Calculated properties

BeO (space group F-43m), +2% biaxial strain in the (110) plane, other dimensions held | HSE06+BSE | Eb (lowest direct exciton): 0.605 eV | excitation energy of the lowest-lying bright excitonic state: 8.341 eV | refractive index at 589 nm including excitonic effects: 1.828 [experiment: unstrained BeO (P63mc): refractive index 1.718 (powder, fired at 1700 C); unstrained BeO (wurtzite, P63mc): exciton binding energy 175 meV]